Simulation summary

compound & space group & system & functional & result & measured \\
\hline
cubic aluminum monophosphide & - & - & r2SCAN+rVV10 & enthalpy of formation -0.7 eV/atom & formation enthalpy -166.5 kJ/mol, or -0.8628 eV/atom (single crystal, 298 K) \\
Fe14AlGe & Cmmm & (001) surface & r2SCAN & surface energy σ 2.1 J m-2 & - \\